First-principles data

beta-SiC
functional: GFN1-xTB (tight binding)
energy difference ΔE with respect to the P63mc phase: -21.27 meV/atom

SrCaNCl (R3m)
functional: DFT (LDA)
remark: doubtful: it includes the strain energy of another functional's geometry
energy difference ΔE with respect to the P63mc phase: -4.95 meV/atom

BaO (P63/mmc)
functional: DFT-PBEsol
energy difference ΔE with respect to the P63mc phase: -50.09 meV/atom

BaPdO3 (P63/mmc)
functional: DFT (LDA)
remark: doubtful: it includes the strain energy of another functional's geometry
energy difference ΔE with respect to the P63mc phase: 14.35 meV/atom

calcium gold arsenide (CaAuAs) (P-62m, #189)
functional: mBEEF
remark: doubtful
energy difference ΔE with respect to the P63mc phase: 113.4 meV/atom